| Crystal | Symmetry | System | Method | Incompressibility [GPa] |
|---|---|---|---|---|
| AlAg | P4/mmm, tetragonal | - | PET-OMAD-S (machine-learned potential) | 98 |
| double perovskite MgBa2TeO6 | - | - | SevenNet-l3i5 (machine-learned potential) | 106 |
| ordered Mg0.5Zn0.5I2 | P2/m, monoclinic | - | PBE+D3(BJ) | 19 |
| YCd4PO4 | P4/mmm | - | DFT (LDA) | 110 |
| Nb2OC | Imm2 | - | SevenNet-0 (machine-learned potential) | 254 |
| Mn2IrPd | C2/m, monoclinic | - | MACE-MPA-0 (machine-learned potential) | 119 |
| ordered W0.5Mo0.5Ru3 | P-6m2, hexagonal | - | MACE-MPA-0 (machine-learned potential) | 323 |
| Al2NP | P-4m2, tetragonal | - | DFT-PBE | 121 |
| Ba2SnPbO6 | P4/mmm, tetragonal | - | MACE-MPA-0 (machine-learned potential) | 117 |
| Nb4Ni3P8 | P-4m2 | - | SevenNet-l3i5 (machine-learned potential) | 225 |
| ScAs | Fm-3m, cubic | same cell size and shape as ScP | DFT-r2SCAN | 127 |
| Mg7S6Se | Imm2, orthorhombic | - | PET-OMat-S (machine-learned potential) | 53 |